- Ca5Ag (C2/m), neutral Ca vacancy (10-fold site), 36-atom cell, Ag-rich: r2SCAN+SOC (remark: doubtful: it includes the strain energy of another functional's geometry) formation enthalpy 1.03 eV
- Ru₃ZrHf₂Ge₂Si (Amm2, No. 38): PBEsol DOS near E_F (about ±0.4 eV) 0.458 states/eV per atom
- ordered Si₀.₂₅Ge₀.₇₅S (Cm, No. 8): r2SCAN+D3(BJ) heat of formation -0.39 eV per atom
- Fe-Pt-Ni compound Fe₂PtNi (R3̄m, No. 166), (112̄0) facet, 3.9 Å film: HSE12s (remark: doubtful) E_vac − E_F 4.40 eV
- barium indium telluride (Ba₂InTe₄) (P2₁/m, No. 11): AM05 DOS near E_F (about ±0.4 eV) 0.088 states/eV per atom
- sodium osmium oxide (NaOsO₃) (Pnma, No. 62), (100) facet, 10.7 Å film: r2SCAN average nearest-neighbour interatomic distance 1.941 Å, separation of the film's two opposite outermost atomic planes 11.41 Å, shortest interatomic distance d_min 1.707 Å
- GeCSi₆ (Cmm2, No. 35): PET-MAD-S 1.6 (machine-learned potential) (remark: doubtful: the cell and its end members may not have kept one structure) ΔE_mix vs. Cmme GeSi₃ and Cmme CSi₃ -82.64 meV per atom
- Ag2ZnSiSe2Te2 (Fmm2): PET-OMAD-S (machine-learned potential) volume 26.3 Å³/atom
- MgCuPI (Pmm2): PET-OMAD-S (machine-learned potential) bulk modulus 44 GPa
- Mn-Rh-Co compound Mn₄RhCo₃ (I4/mmm, No. 139), (100) facet, 6.1 Å film: AM05 DOS near E_F (about ±0.2 eV) 1.556 states/eV per atom, spin polarization near E_F 11.18 %, largest atomic spin magnetic moment 3.422 μB
- MgB₂S₄ (I4/m, No. 87): PBEsol+D3 computed E_g (direct) 2.345 eV
- Y2CoAl (P4/mmm), (110) surface, 9.6 Å film: HSE06 (remark: doubtful: it includes the strain energy of another functional's geometry) surface formation energy 1.31 J/m²
- CsKCd2Sb2 (P-3m1), neutral Sb vacancy, 24-atom cell, from the pure elements: revTPSS (remark: doubtful: it includes the strain energy of another functional's geometry) formation enthalpy 2.23 eV
- chalcopyrite BeCN₂: HSE06 volume 6.0 Å³/atom
- SnCd₂S₂Se (P3m1, No. 156), (112̄0) facet, 5.9 Å film: r2SCAN+D3(BJ) E_vac − E_F 4.43 eV
- La5GaSe4 (I4/m), (100) surface, 19.2 Å film: HSE06 computed band gap E_g 0.00 eV
- BiTeSe₄ (P1̄, No. 2): LDA (remark: doubtful: it includes the strain energy of another functional's geometry) heat of formation -0.04 eV per atom
- Y6ScGaN8 (R-3m), neutral Y vacancy (site 3 of 3), 48-atom cell, from the pure elements: r2SCAN formation enthalpy 9.43 eV
- tetragonal NbKO₃, Co(Nb) center, 16.7% Co: EV93 net μ_spin per cell 1.994 μB, largest atomic spin magnetic moment 1.159 μB
- Pd-Au-Ag-In compound Pd₂Au₃AgIn₃ (P6̄2m, No. 189), neutral In(Au) center, 27-atom cell, from the pure elements: HSE06 (remark: doubtful: it includes the strain energy of another functional's geometry) formation enthalpy -0.19 eV
- Mo-Rh-Co-Ni compound Mo₂Rh₄CoNi (Ima2, No. 46): HSE06 computed band gap E_g 0.00 eV
- Mg-Ru-In compound MgRuIn₂ (Cmcm, No. 63): r2SCAN a-axis length 3.449 Å, b-axis length 10.47 Å, unit-cell edge length c 8.685 Å, D_calc 7.516 g/cm³, average nearest-neighbour interatomic distance 2.726 Å, shortest interatomic distance d_min 2.712 Å
- V3B2 (P4/mbm), Au substituting for V (12-fold site), 1 in 18: TASK DOS near E_F (about ±0.4 eV) 0.386 states/eV per atom
- L21 AlTiZr₂, Y(Zr) center, 1 in 16: r2SCAN DOS near E_F (about ±0.4 eV) 0.721 states/eV per atom, spin polarization near E_F -14.36 %, net μ_spin per cell 21.85 μB, largest atomic spin magnetic moment 1.784 μB
- cadmium mercury zinc sulfide (Cd₂HgZn₃S₆) (P3m1, No. 156), In(Zn) center (site 1 of 3), 1 in 12: r2SCAN+D3(BJ)-ATM (remark: doubtful: the moment doesn't fit the electron count, so bands are partly filled on this k-mesh) net μ_spin per cell 0.556 μB, largest atomic spin magnetic moment 0.088 μB
- palladium sulfide (Pd₃S) (Cmcm, No. 63), (100) facet, 11.0 Å film: r2SCAN computed band gap E_g 0.00 eV
- low-pressure Mg₃BN₃, Pt(Mg) center (3-fold site), 1 in 24: r2SCAN energy of substitution 4.17 eV
- CdHgS2 (I-42d), (110) surface, 8.3 Å film: PBEsol surface formation energy 0.32 J/m²
- ordered PbS₀.₅Te₀.₅ (C2/m, No. 12), (001) facet, 21.5 Å film: HISS E_vac − E_CBM 3.46 eV
- Zr3GeO8 (I-42m), Sn substituting for Zr (8-fold site), 1 in 6: r2SCAN a-axis length 5.016 Å, unit-cell edge length c 10.47 Å, average distance from the impurity site to the 8 nearest atoms 2.198 Å, change in average atomic volume -0.297 %
- RhZn (Pm-3m), (110) surface, 6.3 Å film: r2SCAN computed band gap E_g 0.00 eV
- Cr-Co-Ga compound CrCo₅Ga₄ (P4/mmm, No. 123), (110) facet, 8.0 Å film: optPBE-vdW E_vac − E_F 4.93 eV